Crystal, Symmetry, Theory, Remark, Result
MgZrCo, Cmcm, r2SCAN+rVV10, -, formation energy -0.12 eV/atom
SrZnO2, P3121, DFT-r2SCAN, without LO-TO splitting, highest-frequency Γ mode without LO–TO splitting 642 cm⁻¹
ZrNi2Cu3, P6/mmm, DFT-PBEsol, -, resistivity–mean free path product in the basal plane 18.02 10⁻¹⁶ Ω m²; out-of-plane (c-axis) ρλ product 7.758 10⁻¹⁶ Ω m²; Poisson's ratio (Hill) 0.311; polycrystalline P-wave velocity 5.694 km s⁻¹; transverse sound velocity vt of the polycrystalline aggregate 2.980 km s⁻¹; elastic Debye temperature θD 423.0 K
CaTaNO2, I4/mcm, DFT-PBEsol, -, one-third of the trace of the high-frequency dielectric tensor 7.978; zero-frequency electronic refractive index (directional average) 2.825